formula, case, method, remark, distance from H to the nearest host atom [Å], coordination number of H
single H atom inserted into amorphous Ti60Ni40, "mean over cells, at the most stable site", r²SCAN, a learned potential made the glass, 1.87, 4
single H atom inserted into amorphous WN, "mean over cells, at the most stable site", r²SCAN, a learned potential made the glass, 1.03, 1